First-principles data

PW6B95-D3(BJ)//ωB97X-D3(BJ) run on reaction of Al(CH3)2Cl with Si2H6 to form Al(SiH3)(CH3)Cl and SiH3CH3 in the gas phase (remark: not checked against measurements) finished: enthalpy of activation at 298 K (singlet pathway, from separated reactants) = 122.0 kJ/mol
PBE0-D3(BJ) run on gas-phase reaction SiCl3OCH(CH2N(CH3)2)(CH3) → CH3N(CH3)CH2C(CH3)O + SiHCl3 (remark: the same calculation in ωB97M-V missed its lab check on main-group barriers) finished: ΔH‡ at 298 K for one step = 239.0 kJ/mol, ΔS‡ at 298 K and 1 bar for one step = -20 J/(mol K)
ωB97M(2)//PBE0-D3(BJ) run on the gas-phase reaction GeH3(NEtMe) → GeH4 + MeN=CHMe (remark: not checked against measurements) finished: enthalpy of activation, ΔH‡, at T = 298 K for one step = 314.4 kJ/mol
ωB97M-V//ωB97X-D3(BJ) run on the gas-phase reaction WF6 + SiH(NH2)3 → WHF5 + SiF(NH2)3, second reactant: a molecular model of a hydride on nitride; surface modeled: silicon nitride (remark: not checked against measurements; part of the path wasn't followed, so the barrier may be higher) finished: enthalpy of activation at 298 K (singlet pathway, from separated reactants) = 48.3 kJ/mol
CCSD(T)//ωB97X-D3(BJ) run on gas-phase abstraction from AlH(CH3)2 by CH3 to form Al(CH3)2 and CH4 (remark: the same calculation in ωB97M-V missed its lab check on activation energies) finished: enthalpy barrier at 298 K with respect to the free reactants on the doublet potential energy surface = 13.8 kJ/mol
PBE0-D3(BJ)//ωB97X-D3(BJ) run on the gas-phase reaction HfCpCl3 + SiH(NH2)3 → HfHCpCl2 + SiCl(NH2)3, second reactant: a molecular model of a hydride on nitride; surface modeled: silicon nitride (remark: not checked against measurements; the saddle lies below the separated products; another of the model's groups binds in the highest saddle, which may lie too low) finished: enthalpy of activation at 298 K (singlet pathway, from separated reactants) = 7.0 kJ/mol
ωB97M-V//ωB97X-D3(BJ) run on the gas-phase reaction HfCp2Cl2 + HOSiH2OSiH2OH → Hf(OSiH2OSiH2OH)Cp2Cl + HCl, second reactant: a molecular model of a pair of neighbouring silanols; surface modeled: silica (remark: not checked against measurements; the saddle lies below the separated products; a proton relay through the neighboring OH wasn't searched, and can be far lower; a lower saddle may exist) finished: enthalpy of activation at 298 K (singlet pathway, from separated reactants) = -16.2 kJ/mol
r²SCAN-D4//ωB97X-D3(BJ) run on gas-phase reaction HfCpCl3 + Si(OH)3(Si(OH)3) → Hf(Si(OH)3)CpCl2 + SiCl(OH)3, second reactant: a molecular model of an oxygen vacancy, which is an Si-Si bond; surface modeled: silica (remark: not checked against measurements; the saddle lies below the separated products; another of the model's groups binds in the highest saddle, which may lie too low; a far lower saddle may exist) finished: enthalpy of activation at 298 K (singlet pathway, from separated reactants) = 41.7 kJ/mol
r²SCAN+rVV10//PBE0-D3(BJ) run on the gas-phase reaction SiI3OCH(CH2N(CH3)2)(CH3) → CH3N(CH3)CH2CHCH2 + SiI3OH (remark: the same calculation in ωB97M-V missed its lab check on main-group barriers) finished: ΔH‡ at 298 K for one step = 196.2 kJ/mol
PW6B95-D3(BJ)//ωB97X-D3(BJ) run on insertion reaction Ta(CH3)3Cl2 + SiH2 → Ta(SiH2CH3)(CH3)2Cl2 in the gas phase (remark: the same calculation in ωB97M-V missed its lab check on activation energies; a lower saddle may exist) finished: enthalpy of activation at 298 K (singlet pathway, from separated reactants) = 7.1 kJ/mol
ωB97M(2)//PBE0-D3(BJ) run on gas-phase reaction HfCp2(OtBu)2 → HfCp2(OH)(OtBu) + Me2C=CH2 (remark: not checked against measurements) finished: enthalpy of activation, ΔH‡, at T = 298 K for one step = 250.2 kJ/mol
r²SCAN-D4//PBE0-D3(BJ) run on gas-phase reaction Sc(N(CH3)2)3 → Sc(CH3NCH2)(N(CH3)2) + HN(CH3)2 (remark: the same calculation in ωB97M-V missed its lab check on main-group barriers; the saddle lies below the separated products) finished: ΔH‡ at 298 K for one step = 142.1 kJ/mol